Calculated properties

Formula, Case, Functional, Remark, Partial charge of the attacked germanium from Bader analysis [e], Bader effective charge of the departing Ge atom [e], Atoms-in-molecules (AIM) net charge of the molecule's sulfur [e], Atoms-in-molecules (AIM) net charge of the transferred hydrogen [e]
amorphous GeSe, "reaction Ge-Ge + H2S → Ge-SH + H-Ge of one molecule with one Ge-Ge bond, at one 2.6 Å bond picked for a low transition state, with the attacked Ge bonded to 2 Se and 1 Ge, and the leaving Ge to 2 Se and 2 Ge at angles of 103°, 110° and 127° to the bond, in the product", r2SCAN+rVV10, a learned potential made the glass; other bonds change too, 0.76, 0.86, -0.40, -0.28